DFT results

compound; system; functional; remark; 0 K thermochemical threshold energy [eV]
gas-phase dissociative electron attachment e⁻ + AlBr3(thf) → AlBr2(thf)⁻ + Br; thf: tetrahydrofuran; PBE0-D3(BJ)//ωB97X-D3(BJ); not checked against measurements; 3.01
gas-phase dissociative ionization e⁻ + Ni(CO)(PMe3) → Ni(CO)⁺ + PMe3 + 2 e⁻; -; B2GP-PLYP-D3(BJ)//ωB97X-D3(BJ); "not checked against measurements; the double hybrid and the other functionals disagree"; 10.86
gas-phase dissociative electron attachment e⁻ + MoCpH → MoH⁻ + Cp; -; B2GP-PLYP-D3(BJ)//ωB97X-D3(BJ); "not checked against measurements; a ground state's spin is unsure; spin-contaminated"; 2.93
gas-phase EI fragmentation pathway LaI3 + e⁻ → LaI2 + I⁺ + 2e⁻; -; r2SCAN-D4//ωB97X-D3(BJ); "not checked against measurements; includes a large, rough spin-orbit shift"; 14.24
the gas-phase dissociative electron attachment e⁻ + GaMe3(OH2) → GaMe2(OH2) + CH3⁻; -; PBE0-D3(BJ)//ωB97X-D3(BJ); not checked against measurements; 3.27
the gas-phase ion-pair formation e⁻ + Zr(iPr)(OMe)3 → Zr(OMe)3⁺ + iPr⁻ + e⁻; -; B2GP-PLYP-D3(BJ)//ωB97X-D3(BJ); not checked against measurements; 8.85
the gas-phase dissociative ionization e⁻ + SiMe2(NCO) → SiMe(NCO) + CH3⁺ + 2 e⁻; -; CCSD(T)//ωB97X-D3(BJ); not checked against measurements; 12.18
the gas-phase dissociative electron attachment e⁻ + RuO(OH)2 → RuO(OH) + OH⁻; -; B2GP-PLYP-D3(BJ)//ωB97X-D3(BJ); "not checked against measurements; a ground state's spin is unsure"; 1.63
gas-phase ion-pair formation e⁻ + AlMe(NiPr2) → AlMe⁺ + NiPr2⁻ + e⁻; -; r2SCAN-D4//ωB97X-D3(BJ); not checked against measurements; 9.32
dissociative ionization of gas-phase TaCl4(OSiH3) by electron impact to give TaCl3(OSiH3)⁺ + Cl + 2e⁻; -; B2GP-PLYP-D3(BJ)//ωB97X-D3(BJ); not checked against measurements; 10.34
dissociative ionization of gas-phase IrCl(OH) by electron impact to give Ir(OH)⁺ + Cl + 2e⁻; -; PBE0-D3(BJ)//ωB97X-D3(BJ); not checked against measurements; 12.71
dissociative ionization of gaseous Ni(CO)3(OH2) to Ni(CO)3⁺ + H2O + 2e⁻ by electron impact; -; r2SCAN-D4//ωB97X-D3(BJ); "not checked against measurements; the double hybrid and the other functionals disagree"; 9.01